Computed values

Q: What does DFT-PBEsol give for Mn diffusion along the Σ13 (431)[-111] symmetric tilt grain boundary in fcc Cu (remark: the same calculation in r2SCAN missed its lab check)?
A: The segregation energy referenced to the solute's lowest-energy site in bulk Cu (negative values favor segregation) is -0.28 eV.